Q: What does hybrid DFT (HSE06) give for a LaPt2Zn2(1 0 0) slab [I4/mmm] (8.0 Å thin film) (remark: doubtful: it includes the strain energy of another functional's geometry)?
A: The surface formation energy is 1.22 J/m2.

Q: What does DFT (r2SCAN) give for the (11-20) surface of Ti2PdN [P63/mmc] (4.4 Å film)?
A: The surface formation energy is 2.19 J/m2.

Task: estimate the hybrid DFT (HSE06) result for the (11-20) surface of HfZr2N [R-3m] (4.8 Å film) (remark: doubtful: it includes the strain energy of another functional's geometry).
Answer: surface formation energy 2.02 J/m2

Task: estimate the hybrid DFT (HSE06) result for a TaNb10(1 0 0) slab [C2/m] (16.2 Å thin film) (remark: doubtful: it includes the strain energy of another functional's geometry).
Answer: surface formation energy 2.40 J/m2

Task: estimate the MACE-MPA-0 (machine-learned potential) result for an Ir3Zn(11-20) slab [P-6m2] (8.2 Å thin film).
Answer: surface formation energy 2.25 J/m2

Task: estimate the HISS result for an ordered Mg0.4Cd0.6S0.2Se0.8(11-20) slab [R3m] (4.2 Å thin film) (remark: doubtful: it includes the strain energy of another functional's geometry).
Answer: surface formation energy 0.36 J/m2

Task: estimate the DFT (r2SCAN) result for the (10-10) surface of Mo2C [P-31m] (18.0 Å film).
Answer: surface formation energy 3.16 J/m2

Task: estimate the EAM (force field) result for a Ti5Co3Al2(1 1 0) slab [P4/mmm] (8.1 Å thin film).
Answer: surface formation energy 1.45 J/m2

Task: estimate the DFT-PBEsol result for an Ag2AuVS4(1 0 0) slab [I-42m] (13.8 Å thin film).
Answer: surface formation energy 0.22 J/m2

Q: What does hybrid DFT (HSE06) give for an AuCu2Sn3(10-10) slab [P-3m1] (10.9 Å thin film) (remark: doubtful: it includes the strain energy of another functional's geometry)?
A: The surface formation energy is 0.79 J/m2.

Q: What does DFT (r2SCAN) give for a Mg2Sc2Ir4B(1 0 1) slab [I4/mmm] (4.7 Å thin film)?
A: The surface formation energy is 1.71 J/m2.

Q: What does DFT (LDA) give for a Mg4NiAu2(10-10) slab [R-3m] (6.4 Å thin film) (remark: doubtful: it includes the strain energy of another functional's geometry)?
A: The surface formation energy is 1.25 J/m2.

Q: What does DFT-PBEsol give for a La3V2N6(1 0 1) slab [I4/mmm] (7.6 Å thin film)?
A: The surface formation energy is 1.33 J/m2.

Task: estimate the rev-vdW-DF2 result for a Na3Tl2Br5(1 0 0) slab [C2/m] (18.9 Å thin film) (remark: doubtful: it includes the strain energy of another functional's geometry).
Answer: surface formation energy 0.32 J/m2

Task: estimate the DFT-PBEsol result for a HfCo2Al5(1 0 0) slab [I4/mmm] (3.9 Å thin film).
Answer: surface formation energy 2.24 J/m2

Task: estimate the DFT-PBEsol result for the (100) surface of SrNbO3 [Pnma] (8.5 Å film).
Answer: surface formation energy 1.40 J/m2

Q: What does DFT-PBEsol give for the (100) surface of GaAl2BN4 [I-4] (6.3 Å film) (remark: doubtful: a missing or small moment may come from starting with too little spin, or none)?
A: The surface formation energy is 4.74 J/m2.

Q: What does SevenNet-0 (machine-learned potential) give for a CdIn4Sb4S(11-20) slab [R3m] (9.1 Å thin film)?
A: The surface formation energy is 0.27 J/m2.

Task: estimate the r²SCAN-L result for the (11-20) surface of Y2Ga2Se [R-3m] (8.2 Å film) (remark: doubtful: it includes the strain energy of another functional's geometry).
Answer: surface formation energy 1.18 J/m2

Q: What does r²SCAN+SOC give for a TiTaMoRh(1 1 0) slab [F-43m] (4.4 Å thin film)?
A: The surface formation energy is 2.55 J/m2.

Q: What does PET-MAD-S 1.6 (machine-learned potential) give for the (010) surface of MgY3Ir2RhZn2 [Amm2] (6.2 Å film)?
A: The surface formation energy is 1.58 J/m2.

Task: estimate the r²SCAN+D3(BJ) result for the (100) surface of In3Ga2As5 [C2] (18.7 Å film).
Answer: surface formation energy 1.14 J/m2

Q: What does HISS give for an YNbN2O(0 1 0) slab [Pmc2_1] (18.5 Å thin film) (remark: doubtful: it includes the strain energy of another functional's geometry)?
A: The surface formation energy is 0.98 J/m2.

Q: What does rVV10 give for the (110) surface of WO2 [Fm-3m] (8.6 Å film) (remark: doubtful: it includes the strain energy of another functional's geometry)?
A: The surface formation energy is 1.42 J/m2.

Task: estimate the DFT (r2SCAN) result for a FeCo2Al8(0 0 1) slab [Immm] (15.9 Å thin film) (remark: not the ground state; doubtful: it includes the strain energy of another functional's geometry).
Answer: surface formation energy 1.93 J/m2

Task: estimate the HSEsol result for a Ti2Nb3N5(1 1 0) slab [I4/mmm] (6.5 Å thin film) (remark: doubtful: it includes the strain energy of another functional's geometry).
Answer: surface formation energy 1.68 J/m2

Task: estimate the PET-OMat-S (machine-learned potential) result for the (11-20) surface of SrAuBi [P-6m2] (14.3 Å film).
Answer: surface formation energy 0.49 J/m2

Task: estimate the PET-MAD-S 1.6 (machine-learned potential) result for an ordered Mg0.5Zn0.5Se(0 1 0) slab [Pmc2_1] (14.2 Å thin film).
Answer: surface formation energy 0.53 J/m2

Q: What does hybrid DFT (HSE06) give for the (100) surface of KCaAs [P4/nmm] (7.6 Å film)?
A: The surface formation energy is 0.52 J/m2.

Q: What does hybrid DFT (HSE06) give for the (11-20) surface of Hf2N2Se [P63/mmc] (5.4 Å film)?
A: The surface formation energy is 1.33 J/m2.

Q: What does DFT (r2SCAN) give for a ScNiC2(1 0 0) slab [P4/nmm] (10.0 Å thin film)?
A: The surface formation energy is 2.21 J/m2.

Q: What does DFT-PBEsol give for a CsNaTe(1 0 0) slab [P4/nmm] (7.9 Å thin film)?
A: The surface formation energy is 0.30 J/m2.